Calculated properties

r²SCAN+rVV10 gives a-Se47Te34As19 an energy of formation from the elements of 0.040 eV/atom.
r²SCAN+rVV10 predicts that amorphous In14Te86 has an energy of formation from the elements of -0.039 eV/atom.
r²SCAN+D3 predicts that a-S66.4Se17.6Sb16 (remark: a learned potential made the glass; the network and its density may be an artifact of the potential) has a form. energy of -0.011 eV/atom.
r²SCAN+rVV10 gives a-Te81In19 an energy of formation from the elements of -0.098 eV/atom.
r²SCAN+rVV10 gives a-S81Ga19 an energy of formation from the elements of -0.259 eV/atom.
r²SCAN+D3 predicts that amorphous Sb20Se80 (remark: a learned potential made the glass; the network and its density may be an artifact of the potential) has a form. energy of -0.036 eV/atom.
r²SCAN+rVV10 predicts that a-Se48Te30As11S11 has an energy of formation from the elements of 0.062 eV/atom.
r²SCAN+rVV10 predicts that a-Te46Se30Sb24 has an energy of formation from the elements of -0.023 eV/atom.